ordered Sc2Se0.5Te2.5, atomically thin sheet by HSEsol → electron affinity 4.80 eV
ordered Si0.5Sn0.5 (No. 51), (001) face, film thickness: 18.3 Å, termination: H by DFT (PBE) → electron affinity 4.22 eV